Calculated properties

At the evGW0@r2SCAN level, Ba3SSe2 (P-3m1, no. 164) shows a calculated band gap of 3.52 eV.